Calculated properties

PBEsol gives CdGeBi4P2 in P-6m2 (at 3 GPa) a lattice constant a of 3.924 Å, a lattice constant c of 14.73 Å, a density of 9.157 g/cm³, a mean distance to the nearest neighbour of 2.870 Å and a mean distance from the Bi site to its first shell of neighbours of 2.862 Å.
r²SCAN+D3(BJ) gives Hf4ZrSe10 in P-3m1 (-1.6% biaxial strain in the (0001) plane) a volume of 25 Å³/atom.
MACE-MPA-0 (machine-learned potential) gives ScYO3 in R-3c (at 2.5 GPa) a volume of 14 Å³/atom.
mBJ gives Pb3Zr2O7 in I4/mmm (at 6 GPa) a hole mass (harmonic mean over directions) of 0.610 m_e.
LDA predicts that Heusler Co2FeSi (remark: doubtful) has a density of states within about 0.2 eV of the Fermi level of 1.164 states/eV per atom and a spin polarisation near the Fermi level of -64.55 %.
PBEsol gives MnCd2S3 in I-4m2 a density of 4.542 g/cm³, a mean distance to the nearest neighbour of 2.434 Å, a lattice constant a of 4.015 Å, a lattice constant c of 17.06 Å and a mean distance from the Cd site to its 4 nearest neighbours of 2.515 Å.
MACE-MPA-0 (machine-learned potential) predicts that Li2MnSnS4 in I-42m has a lowest optical phonon at the zone centre (negative if imaginary) of 100.4 cm⁻¹.
PBEsol predicts that V4N in Pm-3m has a lowest optical phonon at the zone centre (negative if imaginary) of 191.7 cm⁻¹.